Calculated properties

organosilicate glass (SiCOH) with CH2 as a quarter of its bridges (modelled as Si32C16O48H32), reaction Si-C + HF → Si-F + H-C of one molecule with one Si-C bond, at one 1.85 Å bond picked as typical, with the attacked Si bonded to 2 O and 2 C, and the leaving C to 2 H and 2 Si at angles of 105°, 109° and 118° to the bond
functional: r2SCAN on r2SCAN+rVV10 geometries
remark: the same calculation in r2SCAN+rVV10 missed its lab check on reaction energies; the glass is a bond-switching model
net reaction energy E_rxn (reference: molecule in vacuum and empty glass matrix, negative values favorable): -0.61 eV

amorphous InGaZnO4 with 6.9 OH/nm², reaction [C6H6N]* + HfCl4 → Cl* + [C6H6N]HfCl3 at a full inhibitor layer of aniline (bound by aniline + OH* → C6H6N* + H2O; 4.3 per nm²), less one molecule per cell,, surface cell area 1.16 nm²
functional: optB88-vdW//r2SCAN+rVV10
remark: not checked against measurements; one patch of a glass that a learned potential made; the separated products may be too high; the slab has a lower form
E(separated products) − E(separated reactants): 0.63 eV

surface dissociation step H2(ad) → 2 H(ad) on iridium(211)
functional: rev-vdW-DF2
remark: not checked against measurements
ΔE_rxn (species adsorbed separately): -1.48 eV

bare (0001) face of ruthenium, reaction Ru(tmm)(CO)3 → C7H5O3Ru* + H* (by C-H scission; Ru(tmm)(CO)3 = tricarbonyl(trimethylenemethane)ruthenium) at a full inhibitor layer of (dimethylamino)trimethylsilane (bound by SiMe3(NMe2) → SiC5H14N* + ½ H2; 1.9 per nm²), surface cell area 1.57 nm²
functional: rev-vdW-DF2//r2SCAN+rVV10
remark: not checked against measurements; the inhibitors move aside, over an unknown barrier
reaction energy with the products still adsorbed, referenced to the separated reactants: -1.92 eV

bare (111) face of copper, reaction Ru(EtCp)2 → C14H17Ru* + H* (by C-H scission; Ru(EtCp)2 = bis(ethylcyclopentadienyl)ruthenium) at a full inhibitor layer of 2,2,6,6-tetramethyl-3,5-heptanedione (enol) (bound by Hthd → C11H19O2* + ½ H2; 1.3 per nm²), less one molecule per cell,, surface cell area 1.48 nm²
functional: optB88-vdW//r2SCAN+rVV10
remark: not checked against measurements; no path to this product was searched; the inhibitors move aside, over an unknown barrier
reaction energy with the products still adsorbed, referenced to the separated reactants: -0.81 eV

the reaction MoF6* + SiH3* → MoF5* + SiH3F* on Si-terminated tetragonal MoSi2(112)
functional: r2SCAN+rVV10//rev-vdW-DF2
remark: this method puts whole depositions too far uphill
ΔE_rxn (species adsorbed separately): -0.17 eV

dissociation of adsorbed RuH2(PF3) into RuH(PF3)* and H* on Al-terminated RuAl(100)
functional: rev-vdW-DF2
remark: this method puts whole depositions too far uphill
ΔE_rxn (species adsorbed separately): 0.76 eV

splitting of surface-bound SiF into adsorbed fluorine and silicon atoms on Rh(111)
functional: r2SCAN+rVV10//rev-vdW-DF2
remark: not checked against measurements; the slab's lower magnetic state isn't used
ΔE_rxn (species adsorbed separately): 1.74 eV

amorphous SiO2 with 4.1 OH/nm², reaction aniline → NHPh* + H* (by N-H scission, opening one of the surface's Si-O bonds), surface cell area 1.45 nm²
functional: r2SCAN+rVV10
remark: not checked against measurements; one patch of a glass that a learned potential made; the slab has a lower form
reaction energy with the products still adsorbed, referenced to the separated reactants: -0.46 eV

reaction Co(iPr-dad)* → Co* + iPr-dad* on Co/Si-terminated CoSi(100), iPr-dad: 1,4-diisopropyl-1,4-diazabutadiene
functional: r2SCAN+rVV10//rev-vdW-DF2
remark: this method puts whole depositions too far uphill; the energy of spin polarization is rev-vdW-DF2's; the slab's lower magnetic state isn't used
ΔE_rxn (species adsorbed separately): 0.83 eV

the reaction HCO* → CH* + O* on Si-terminated tetragonal WSi2(112)
functional: rev-vdW-DF2
remark: not checked against measurements; the surface itself rearranges
ΔE_rxn (species adsorbed separately): -1.40 eV

dissociation of adsorbed CO2 into CO* and O* on Si-terminated NiSi2(111)
functional: optB88-vdW//rev-vdW-DF2
remark: not checked against measurements
ΔE_rxn (species adsorbed separately): 0.57 eV

reaction cyclo[CH(SiCl3)CHCHCHCH]* → (Cp)* + SiCl3* on Ni/Si-terminated NiSi(010) (axes b < a < c)
functional: r2SCAN+rVV10//rev-vdW-DF2
remark: not checked against measurements
ΔE_rxn (species adsorbed separately): -0.54 eV

β-Si3N4(0001) with 6.0 × 10¹⁴ cm⁻² OH and 6.0 × 10¹⁴ cm⁻² NH, reaction C4H12NOSi* + H* → C4H13NOSi at a full inhibitor layer of bis(dimethylamino)dimethylsilane (bound by SiMe2(NMe2)2 + H* → SiC4H12N* + C2H7N; 2.0 per nm²), surface cell area 1.50 nm²
functional: ωB97M-V//r2SCAN+rVV10
remark: r2SCAN+rVV10 missed its lab check on layers' densities and losses; the product isn't quite the equation's; the slab has a lower form
reaction energy after desorption of the gaseous product: 4.66 eV

reaction Mo(Cp)* → Mo* + (Cp)* on Mo(111)
functional: rev-vdW-DF2
remark: this method puts whole depositions too far uphill
ΔE_rxn (species adsorbed separately): 0.50 eV

elementary step SiHF3* → SiHF2* + F* on the Si-terminated (011) surface of MnP-type RhSi (axes b < a < c)
functional: r2SCAN+rVV10//rev-vdW-DF2
remark: not checked against measurements
ΔE_rxn (species adsorbed separately): -1.22 eV